tetragonal ZnCd$_4$Se$_5$ (space group I$\bar{4}$m2, No. 119), P$_{Se}$ defect (site 1 of 3), 10% P doping by HSE06 -> calculated HOMO-LUMO gap 0.000 eV